Simulation summary

With r²SCAN on HSE06 geometries, we obtain for interstitial Mo in monoclinic HfO2 in P21/c (charge -1, spin 1/2, about C1 symmetry, nucleus: Mo with 5 O at 2.12 to 2.36 Å and 3 Hf at 2.53 to 2.82 Å, part of the defect and with the most spin) (remark: not checked against measurements) a quadrupole coupling constant e²qQ/h of ⁹⁵Mo of 4.17 MHz.